Simulation summary

When a (0001) slab of Nb₅Ta₂ (R-3m) (film thickness 13.3 Å) is calculated with vdW-DF3-opt2, the N(E) within ~0.2 eV of EF is 1.229 states/eV per atom.

We ran MVS on a (100) slab of Al₄Cr₃ (I4/mmm) (film thickness 7.5 Å) (remark: doubtful) and found that its workfunction is 3.89 eV.

We ran r2SCAN meta-GGA on a (100) slab of Cs₂TeCl₄Br₂ (I4/mmm) (film thickness 15.1 Å) and found that its electron affinity (EA) is 3.89 eV.

We ran DFT (PBEsol) on Al₃PtNb₂ (P6₃/mmc) and found that its heat of formation is -0.69 eV atom⁻¹.

We ran r2SCAN meta-GGA on a (001) slab of ordered LaP₀.₈As₀.₂ (approximately 11 Å thick, {110} in cubic notation, with neodymium replacing the outermost lanthanum) and found that its net magnetization is 0.62 μB/atom.

When ordered In₀.₂₅Al₀.₇₅P₀.₂₅As₀.₇₅ (Pm) is calculated with r2SCAN meta-GGA, the a-axis length is 8.104 Å, the b is 4.051 Å and the lattice parameter c is 11.47 Å.

When the Te(Se) defect (next to 2 Pd and 1 Sn) in SnPdSe₄ (C2/m) (1 of 24 replaced) is calculated with r²SCAN+D3(BJ), the theoretical electronic gap between occupied and empty levels is 0.098 eV.

We ran HSE06+D3 on Li₂H₆S₃O (Cm) and found that its average distance between each O atom and its closest neighbour is 0.962 Å and its average distance between each S atom and its closest neighbour is 1.355 Å.

We ran rev-vdW-DF2 on a sheet of InSnTe (R-3m) (1 layer) and found that its IP is 4.93 eV.

When MnSn (P6/mmm) is calculated with PBEsol+DMFT, the highest long-lived on-site d-electron moment in the paramagnetic (PM) phase is 2.549 Bohr magnetons and the largest instantaneous d-shell magnetic moment is 2.983 Bohr magnetons.

When a (11-20) slab of L11-ordered CuAu (film thickness 12.7 Å) is calculated with r²SCAN+SOC, the workfunction is 4.72 eV.

In experiments on WSe2 (P63/mmc), the band gap is 1.2 eV (n-type). When the Pt(W) defect in 2H-tungsten diselenide (1 of 8 replaced) is calculated with evGW0@r²SCAN, the theoretical widest band gap in the vicinity of the Fermi level is 0.626 eV and the theoretical electronic gap between occupied and empty levels is 0.626 eV.